Simulation summary

Within PET-MAD-S 1.6 (machine-learned potential), tetragonal BaIr₂B₂ [I4/mmm] is found to have a formation enthalpy of -0.63 eV/atom.
A neutral Ga antisite on the Pt site (site 1 of 4) in tetragonal Ca₂Pt₇GaP₃ [I4̄m2] (26-atom simulation cell, with respect to the elemental phases) was studied in HSE06 (remark: doubtful: it includes the strain energy of another functional's geometry), where its ΔE_f equals 1.16 eV.
Within PBEsol, monoclinic La₃Y₂GaSe₄ [Cm] is found to have an avg. distance from La to its 6 NNs of 2.994 Å and an avg. distance from Y to its 6 NNs of 2.930 Å.
Within optPBE-vdW, MgCrPd6 [P4/mmm] is found to have a D(E) averaged from about 0.4 eV below to about 0.4 eV above E_F of 0.998 states/eV per atom and a largest local spin magnetic moment μ_spin of 2.989 μB.
Within HSE06, a (111)-oriented cubic Y₆In₂N surface [Fm3̄m] (5.5 Å slab) (remark: doubtful: it includes the strain energy of another functional's geometry) is found to have a surface energy γ of 1.04 J m-2.
Within HISS, hexagonal Mg₂NiSi [P6₃/mmc] is found to have a calculated bandgap energy of 0.00 eV.
Within PBEsol, a neutral Ir vacancy in cubic Ir₂AuTe₄ [Fd3̄m] (56-atom simulation cell, with respect to the elemental phases) is found to have a ΔE_f of 1.54 eV.
a (112̄0)-oriented rhombohedral Zr₂TaMoC₄ surface [R3m] (8.0 Å slab) was studied in optB88-vdW (remark: doubtful: it includes the strain energy of another functional's geometry), where its surface energy γ equals 3.15 J m-2.